Simulation summary

## KLiWCl6 (F-43m)
DFT-PBEsol results
volume: 24 Å^3/atom